DFT results

Task: estimate the r2SCAN-D4//ωB97X-D3(BJ) result for the gas-phase dissociative ionization e⁻ + SbO2F → SbOF + O⁺ + 2 e⁻ (remark: not checked against measurements).
Answer: thermochemical threshold energy at 0 K 15.92 eV

Task: estimate the HISS result for hydrogen interstitial in melt-quenched amorphous InGaZnO4 (3 K/ps) (mean over sites, Fermi level at the conduction band minimum, against ½H2) (remark: a learned potential made the glass; not checked against measurements; some of its traps are shallow in r2SCAN, and may ionise in a larger cell).
Answer: formation energy (charge -1) 0.56 eV